{"compound": "Ca₂CdO₃", "space_group": "Immm", "method": "DFT-r2SCAN", "remark": "without LO-TO splitting", "highest zone-center phonon frequency [cm-1]": 420}
{"compound": "Ti₂CrN", "space_group": "P-3m1", "system": "on the lattice of Hf2CrN", "method": "DFT-r2SCAN", "density of states within about 0.4 eV of the Fermi level [states/eV per atom]": 0.881, "highest zone-centre vibration of the computed cell [cm⁻¹]": 481.1, "largest spin moment on one atom [μB]": 3.879}
{"compound": "Ga₇PAs₅Sb", "space_group": "R3m", "method": "DFT-PBEsol", "lowest optical phonon at the zone centre (negative if imaginary) [cm⁻¹]": 31.62, "mean lattice thermal conductivity at 300 K [W/(m K)]": 19.61, "lattice thermal conductivity across the c axis at 300 K [W/(m K)]": 22.14, "lattice thermal conductivity along the c axis at 300 K [W/(m K)]": 14.55, "mean lattice thermal conductivity at 300 K with a single isotope of each element [W/(m K)]": 19.96}
{"compound": "HfZrO₄", "space_group": "I-4m2", "method": "DFT-HSE06", "calculated band gap [eV]": 5.48}
{"compound": "MgCuSi", "space_group": "P4/nmm", "method": "DFT-r2SCAN", "bulk modulus [GPa]": 91}
{"compound": "Nb₂AlC", "space_group": "R3m", "method": "WC", "density of states within about 0.2 eV of the Fermi level [states/eV per atom]": 0.390, "mean Fermi velocity [10⁵ m/s]": 4.878}
{"compound": "LiAgPb₂I₆", "space_group": "R3", "method": "DFT-PBEsol", "lowest optical phonon at the zone centre (negative if imaginary) [cm⁻¹]": 30.79, "mean electronic relative permittivity": 6.489, "long-wavelength refractive index (mean over directions)": 2.547}
{"compound": "Mg2SiGePSb3", "space_group": "P1", "method": "DFT-HSE06", "volume [Å³/atom]": 28.0}
{"compound": "brownmillerite-type Sr₂In₂O₅", "system": "-1% uniaxial strain along [001]", "method": "DFT-r2SCAN", "energy relative to the unstrained cell [meV/atom]": 0.639, "uniaxial stress, positive in tension [GPa]": -1.302}
{"compound": "LaRh₂PtB", "space_group": "P4/mmm", "method": "DFT-r2SCAN", "volume [Å³/atom]": 15.9}
{"compound": "LaSiGe", "space_group": "P6/mmm", "method": "DFT-PBEsol", "bulk modulus [GPa]": 74}
{"compound": "TlCdAsCl₆", "space_group": "P312", "method": "DFT-r2SCAN", "lowest optical phonon at the zone centre (negative if imaginary) [cm⁻¹]": 28.30, "mean electronic relative permittivity": 3.658, "long-wavelength refractive index (mean over directions)": 1.913, "birefringence (extraordinary less ordinary index)": -0.071}
{"compound": "Zn₈SeTe₇", "space_group": "P-42m", "method": "DFT-PBEsol", "volume [Å³/atom]": 27.2}
{"compound": "Cu₇Ge", "space_group": "Fm-3m", "system": "+0.75% shear strain between [110] and [001]", "method": "BEEF-vdW", "density of states within about 0.2 eV of the Fermi level [states/eV per atom]": 0.268, "energy relative to the unstrained cell [meV/atom]": 0.163, "shear stress [GPa]": 0.549}
{"compound": "LiCa₄Al₃N₆", "space_group": "Im-3m", "method": "DFT-PBEsol", "remark": "without LO-TO splitting", "highest zone-center phonon frequency [cm-1]": 1102}
{"compound": "BaTaP₂", "space_group": "R-3m", "method": "r2SCAN+SOC", "density of states within about 0.2 eV of the Fermi level [states/eV per atom]": 0.550, "mean Fermi velocity [10⁵ m/s]": 4.305}